First-principles data

Crystal & System & Theory & Remark & Result \\
\hline
low-density a-InGaZnO₄ (ρ = 5.24 g/cm³) & O atom (bonded to 2 In and 1 Zn at 1.97 to 2.07 Å), defect-free, quenched sample 7 & HSE06 on r2SCAN geometries & such values missed their lab check; a learned potential made the glass & electric quadrupole coupling constant C_Q of the O-17 nucleus -5.24 MHz \\
amorphous InGaZnO_x (In/Ga/Zn molar ratio 2/1/1) & O atom (bonded to 2 In and 2 Zn at 1.95 to 2.30 Å), defect-free, quenched sample 4 & r2SCAN with semicore states & such values missed their lab check; a learned potential made the glass & electric quadrupole coupling constant C_Q of the O-17 nucleus 2.37 MHz \\
amorphous InGaZnO_x (In/Ga/Zn molar ratio 4/1/1) & O atom (bonded to 2 In and 2 Ga; 3.00 Å from the defect) at an O vacancy holding one H (charge +1; as H on metal; the missing O was bonded to 2 In and 2 Ga; nearest metals Ga at 1.8 Å, Ga at 2.0 Å, In at 2.3 Å, In at 2.4 Å and Ga at 3.4 Å) & HSE06 on r2SCAN geometries & such values missed their lab check; a learned potential made the glass & electric quadrupole coupling constant C_Q of the O-17 nucleus 1.47 MHz \\
amorphous InGaZnO_x (In/Ga/Zn molar ratio 3/2/1) & O atom (bonded to 2 In and 1 Ga at 1.89 to 2.18 Å), defect-free, quenched sample 1 & r2SCAN with semicore states & such values missed their lab check; a learned potential made the glass & electric quadrupole coupling constant C_Q of the O-17 nucleus -2.89 MHz \\
amorphous InGaZnO_x (In/Ga/Zn molar ratio 5/1/6) & O atom (bonded to 1 In, 1 Ga and 2 Zn; 2.59 Å from the defect) at an O vacancy holding one H (charge -1; as H on metal; the missing O was bonded to 1 In, 1 Ga and 1 Zn; nearest metals In at 1.7 Å, In at 2.0 Å, In at 2.3 Å, Zn at 2.3 Å and Zn at 3.7 Å) & LAK on r2SCAN geometries & such values missed their lab check; a learned potential made the glass; the structure isn't a minimum in HSE06; metals trap two of the electrons, and in HSE06 such forms are almost never as stable as charge +1; the sign means little, as η is near 1 & electric quadrupole coupling constant C_Q of the O-17 nucleus 2.54 MHz \\
amorphous InGaZnO_x (In/Ga/Zn molar ratio 1/1/2) & O atom (bonded to 3 Ga at 1.85 to 2.00 Å), defect-free, quenched sample 3 & DFT (r2SCAN) & such values missed their lab check; a learned potential made the glass & electric quadrupole coupling constant C_Q of the O-17 nucleus 5.48 MHz; electric-field-gradient (EFG) asymmetry η 0.65 \\
amorphous InGaZnO_x (In/Ga/Zn molar ratio 2/2/1) & O atom (bonded to 2 In and 1 Ga at 1.84 to 2.16 Å), defect-free, quenched sample 4 & r2SCAN with semicore states & such values missed their lab check; a learned potential made the glass & electric quadrupole coupling constant C_Q of the O-17 nucleus 4.64 MHz \\
amorphous In-Ga-Zn oxide (In:Ga:Zn = 3:1:1) & O atom (bonded to 2 In, 1 Ga and 1 Zn at 1.92 to 2.21 Å), defect-free, quenched sample 2 & HSE06 on r2SCAN geometries & such values missed their lab check; a learned potential made the glass & electric quadrupole coupling constant C_Q of the O-17 nucleus -2.42 MHz \\